At the r²SCAN-L level, SrCaAu2Zn (space group Imm2) (+2% uniaxial strain along [001]) shows a DOS near EF (about ±0.2 eV) of 0.458 states/eV per atom.
At the HSE06 level, Pt2Ca2Mg (space group Immm) shows a DOS near EF (about ±0.2 eV) of 0.331 states/eV per atom.
At the rev-vdW-DF2 level, Sc2AsTe (space group P63/mmc) shows a DOS near EF (about ±0.2 eV) of 0.552 states/eV per atom.
At the PBEsol level, δ-Al3Pd2 shows a DOS near EF (about ±0.2 eV) of 0.234 states/eV per atom.
According to r2SCAN, Zn2LaBaSi2 (space group P-3m1) (-2% biaxial strain in the (0001) plane) has a DOS near EF (about ±0.2 eV) of 0.537 states/eV per atom, a strain energy per atom of 9.679 meV/atom and a mean biaxial stress (tension positive) of -3.286 GPa.
According to HSE06, Ti2SiN (space group R-3m) has a DOS near EF (about ±0.2 eV) of 0.512 states/eV per atom, a Fermi-surface average of vF of 5.138 10⁵ m/s, a c11 of 280.0 GPa, a c12 of 149.2 GPa, a c13 of 123.8 GPa and a c33 of 380.4 GPa.
At the sX-LDA level, SnHfS2Se2 (space group Cm) (-4.5% uniaxial strain along [001]) shows a DOS near EF (about ±0.2 eV) of 0.046 states/eV per atom.
According to HSE06, Fe2MnSi (space group Fm-3m) (+0.8% biaxial strain in the (110) plane) has a DOS near EF (about ±0.2 eV) of 0.332 states/eV per atom, a spin polarization near the Fermi level of -23.40 % and a largest local spin magnetic moment μ_spin of 3.701 μ_B.
According to LDA, Al2Pt2Ba (space group I4/mmm) (on the lattice of BaPt2Zn2) has a DOS near EF (about ±0.2 eV) of 0.533 states/eV per atom.
At the rev-vdW-DF2 level, GaIn2N2As (space group P3m1) (+1.5% shear strain between [1-100] and [11-20]) shows a DOS near EF (about ±0.2 eV) of 0.104 states/eV per atom, a strain energy per atom of 0.640 meV/atom and a shear stress σs of 0.696 GPa.
At the r2SCAN level, CoRu2 (space group C2/c) shows a DOS near EF (about ±0.2 eV) of 0.901 states/eV per atom, a spin polarization near the Fermi level of -13.26 %, a largest local spin magnetic moment μ_spin of 1.685 μ_B and a product of resistivity and electron mean free path, averaged over directions of 6.885 10⁻¹⁶ Ω m².
At the GFN1-xTB (tight binding) level, WNbSSe3 (space group P3m1) shows a DOS near EF (about ±0.2 eV) of 0.789 states/eV per atom, a Voigt–Reuss–Hill shear modulus of 14.50 GPa, a polycrystalline Young's modulus (Hill) of 39.81 GPa, a c11 of 112.7 GPa, a c12 of 38.91 GPa and a c13 of 18.80 GPa.